Calculated properties

Crystal  Space group  Method  Vibrational free energy (50 K) [meV/atom]  Vibrational free energy (100 K) [meV/atom]  Vibrational free energy (200 K) [meV/atom]  Vibrational free energy (298 K) [meV/atom]  Vibrational free energy (600 K) [meV/atom]  Vibrational free energy (1000 K) [meV/atom]
CrB-type niobium monoboride  -  r2SCAN  74  73  67  55  -18  -170
SrIn2SnO6  R-3  r2SCAN  60  58  48  30  -63  -242